Computed values

BiRu₂Mn [Immm, #71] by PBEsol+DMFT → long-time d-shell moment in the paramagnet (maximum over sites) 3.762 μ_B, largest equal-time local magnetic moment of any d shell 3.886 μ_B
Sn₅SiC₂ [R3m, #160] by PET-OMat-S (machine-learned potential) → formation energy 0.6 eV/atom
WDyO₄ [Cmmm, #65] by r²SCAN → atomic volume 13 A^3/atom
Al₃BAs₄ [Amm2, #38] by AFQMC → energy of cohesion 3.910 eV/atom
Zn₂MgO₃ [P3m1, #156], +2% biaxial strain in the (0001) plane by optB88-vdW → atomic volume 13 A^3/atom
LiCa4B3N6 [Im-3m] by r²SCAN → lattice thermal conductivity (κ_xx + κ_yy + κ_zz)/3 at 300 K 4.946 W/m·K, average lattice thermal conductivity of the isotopically pure crystal at 300 K 5.005 W/m·K
In6Al2O [Fm-3m], on the lattice of Sc6Al2O by HSE03 → calculated bandgap energy 0.0 eV
Mn₃WMo₂Nb₃Ta₃ [Imm2, #44] by LDA → DOS near E_F (about ±0.4 eV) 0.659 states/eV per atom